compound & symmetry & theory & remark & result \\
\hline
HfNb5CrN7 & I4mm & OFR2 & doubtful: it includes the strain energy of another functional's geometry & heat of formation -1.3 eV per atom \\
V2MoGe6 & C222 & r²SCAN & - & cell parameter a 4.805 Å; unit-cell parameter b 8.323 Å; c 6.593 Å; D_calc 7.981 g cm⁻³; average nearest-neighbor distance 2.584 Å \\
La2Cu6In & P-3m1 & GGA-PBEsol & - & electronic DOS in a window of about ±0.2 eV centered on the Fermi energy 0.555 states/eV per atom \\
Cd3MnS3Se & Amm2 & HSE06 & - & maximum atom-resolved spin moment 4.478 μ_B \\